compound & space group & system & functional & remark & density of states within about 0.2 eV of the Fermi energy [states/eV per atom] \\
\hline
trigonal Ti2S3Se & P3m1 & +1.5% biaxial strain in the (0001) plane, other dimensions held & DFT-LDA & doubtful & 0.199 \\